Calculated properties

| formula | symmetry | functional | result | experiment |
|---|---|---|---|---|
| triclinic BiGeO2(AsO4) | No. 1 | a calculation of effective masses (r²SCAN on HSE06's structure, without spin-orbit coupling) | average hole effective mass (r2SCAN) 2.50 m_0; electron density-of-states effective mass 1.93 m_0; minimum directional electron effective mass 0.78 m_0; m*e along the heaviest axis 1.55 m_0; splitting between the lowest and next conduction bands at the conduction band minimum 0.92 eV; hole DOS mass 3.20 m_0 | - |
| triclinic S2O5 | No. 2 | DFT-HSE06 | calculated smallest valence-to-conduction band separation at the same k-point 6.35 eV | - |
| monoclinic potassium selenocyanate | No. 14 | r²SCAN+rVV10 | mean atomic volume 23 Å^3/atom | - |
| orthorhombic tin(II) tetraborate | No. 18 | r²SCAN+rVV10 | magnetic moment per atom 0.0 μ_B/atom | - |
| TlSb5S8 | Pc | DFT-HSE06 | calculated Eg 2.1 eV | - |
| orthorhombic Tl2Cu2TiTe4 | No. 21 | DFT-HSE06 | calculated Eg 1.2 eV | - |
| hexagonal Ba6SnN2Te | No. 187 | r²SCAN+rVV10 | magnetic moment per atom 0.0 μ_B/atom | - |
| PbFCl-type lanthanum fluoroselenide | No. 129 | DFT-r2SCAN | mean atomic volume 21 Å^3/atom | - |
| Li3NH(NH2) | Pm | r²SCAN+rVV10 | E_form -0.6 eV per atom | - |
| TlPd3O4 | Fm-3m | DFT-r2SCAN | ρ 8.77 g/cm3; energy relative to competing phases -94 meV/atom; cohesive energy (E_coh) 3.95 eV per atom | density = 8.83 g/cm³ (cubic, calculated from lattice constant, X-ray density) |
| hexagonal HfZr6Sn3B8 | No. 187 | DFT-PBEsol | magnetic moment per atom 0.0 μ_B/atom | - |
| tetragonal germanium(IV) sulfide | No. 122 | r²SCAN+rVV10 | magnetic moment per atom 0.0 μ_B/atom | - |
| monoclinic yttrium calcium oxoborate | No. 8 | DFT-r2SCAN | E_form -3.2 eV per atom | - |
| rhombohedral La2MgSnO6 | No. 148 | DFT-r2SCAN | CBM effective mass 1.75 m_0 | - |
| triclinic VMoO5(OH) | No. 1 | DFT-r2SCAN | E_form -2.0 eV per atom | - |
| rhombohedral CoBe3Zn2 | No. 166 | DFT-r2SCAN | mean atomic volume 10 Å^3/atom | - |
| cation-ordered orthorhombic zinc titanium nitride | - | DFT-r2SCAN | electron density-of-states effective mass 1.66 m_0; minimum directional electron effective mass 1.02 m_0; m*e along the heaviest axis 1.34 m_0; splitting between the lowest and next conduction bands at the conduction band minimum 0.31 eV; hole DOS mass 5.82 m_0; effective hole mass mh* along the direction of smallest mass 0.72 m_0 | - |
| tetragonal NaIF4 | No. 140 | DFT-r2SCAN | calculated smallest valence-to-conduction band separation at the same k-point 3.25 eV | - |
| orthorhombic RbBiCl3F | No. 51 | r²SCAN+rVV10 | ρ 4.22 g/cm3; energy relative to competing phases 51 meV/atom; cohesive energy (E_coh) 3.28 eV per atom | - |
| rhombohedral NiCoTi2O6 | No. 146 | r²SCAN+U | calculated smallest valence-to-conduction band separation at the same k-point 3.07 eV | - |
| cubic ThPo | No. 221 | anisotropic Eliashberg theory in PBEsol | critical temperature within the anisotropic Migdal–Eliashberg formalism 0.0 K | - |
| triclinic calcium zirconium hexafluoride | No. 2 | DFT-HSE06 | calculated smallest valence-to-conduction band separation at the same k-point 8.68 eV | - |
| monoclinic HgH2PO4 | No. 14 | the Bethe-Salpeter equation (on r²SCAN's bands) | S1 exciton binding energy (BSE) 1.105 eV; E(first bright exciton) − E(S1) 0.000 meV; splitting between the lowest singlet and the first non-dark singlet 0.000 meV; total oscillator strength per unit volume of the lowest-energy bright exciton 0.30 per nm³; lowest bright exciton oscillator strength for optimally polarised light 0.9 per nm³; exciton singlet–triplet splitting 837.6 meV | - |
| orthorhombic ScZrSi2 | No. 38 | DFT-r2SCAN | magnetic moment per atom 0.0 μ_B/atom | - |